Computed values

[LDA] Y5SnTe5 (space group C2/m, no. 12), compare: mixture: volume V calculated within the local density approximation (LDA) = 29.67 Å³ per atom, LDA-calculated formation enthalpy ΔHf at 0 K = -1.379 eV atom⁻¹
[LDA] Lu7Nb8VC16 (space group P-1), compare: mixture: volume V calculated within the local density approximation (LDA) = 11.65 Å³ per atom, LDA-calculated formation enthalpy ΔHf at 0 K = -0.597 eV atom⁻¹